First-principles data

Task: estimate the DFT-HSE06 result for the hexagonal YbZnPb(10-10) surface [P63mc] (8.1 Å film).
Answer: WF 4.08 eV

Q: What does DFT-HSE06 give for neutral Vac(Ba) (site 2 of 2) in monoclinic Ba3SSe2 [C2/c] (36-atom cell)?
A: The calculated widest gap in the density of states around EF is 2.654 eV, the total magnetic moment per cell is 2 μ_B and the largest on-site spin moment is 0.358 μ_B.

Q: What does HLE16 give for I substituting for Se in a sheet of VSe2 (4.17% I) (remark: doubtful)?
A: The WF is 6.85 eV.

Task: estimate the DFT-HSE06 result for a neutral Te vacancy (next to 2 Ge and 3 Sb) in ScGeSbTe4 [P1] (28-atom cell).
Answer: calculated widest gap in the density of states around EF 0.477 eV and calculated HOMO-LUMO energy gap ΔEHL 0.477 eV

Task: estimate the DFT-PBEsol result for tetragonal ZrPd5As [P4/mmm].
Answer: density of states within about 0.4 eV of the Fermi energy 0.367 states/eV per atom

Q: What does PET-OMat-S (machine-learned potential) give for neutral Cu(i) in cubic MgZnCo4S8 [F-43m] (28-atom cell, from the pure elements)?
A: The defect formation energy is 1.27 eV.

Q: What does SevenNet-l3i5 (machine-learned potential) give for monoclinic IrRhCo10Ni2 [Pm]?
A: The formation energy from the elements is 0.03 eV/atom.

Task: estimate the DFT (LDA) result for the (010) surface of InAlPSb [P21/m] (9.9 Å film).
Answer: density of states within about 0.2 eV of the Fermi energy 0.331 states/eV per atom

Task: estimate the PBEsol+DMFT result for rhombohedral PdSnF6 [R-3].
Answer: maximum long-time d-shell magnetic moment in the paramagnetic phase 1.848 μ_B and largest instantaneous d-shell magnetic moment 1.887 μ_B

Q: What does DFT-r2SCAN give for L12 Mn3Pt [Pm-3m]?
A: The density of states within about 0.4 eV of the Fermi energy is 0.629 states/eV per atom, the degree of spin polarisation around EF is -49.26 % and the largest on-site spin moment is 4.039 μ_B.
In the lab, Mn3Pt (Pm-3m) shows an ordered moment of 3 μB (cubic, for Mn, 77 K).

Task: estimate the DFT-r2SCAN result for neutral Vac(In) in tetragonal indium orthoarsenate (InAsO4) [I41/amd] (36-atom cell).
Answer: largest on-site spin moment 0.656 μ_B

Q: What does r²SCAN+rVV10 give for neutral P(i) in monoclinic InAl2N2P [Cm] (36-atom cell, from the pure elements)?
A: The defect formation energy is 3.77 eV.

Q: What does DFT (LDA) give for a neutral Sb-on-Al antisite (next to 2 As and 2 Sb) in Al3AsSb2 [I-4m2] (54-atom cell, from the pure elements) (remark: doubtful: it includes the strain energy of another functional's geometry)?
A: The defect formation energy is 1.70 eV.

Task: estimate the DFT-r2SCAN result for orthorhombic Hf2TaMoSi2 [Pmn21].
Answer: unit cell dimension a 3.526 Å, cell parameter along the b axis 6.943 Å and unit cell dimension c 8.307 Å

Q: What does DFT-PBEsol give for a neutral In vacancy (next to 2 Co and 8 In) in CoIn8 [P31m] (27-atom cell)?
A: The density of states within about 0.4 eV of the Fermi energy is 0.567 states/eV per atom.

Task: estimate the DFT-HSE06 result for the (001) surface of PtNi2 [I41/amd] (22.0 Å film).
Answer: density of states within about 0.2 eV of the Fermi energy 0.249 states/eV per atom, degree of spin polarisation around EF -18.57 % and largest on-site spin moment 1.271 μ_B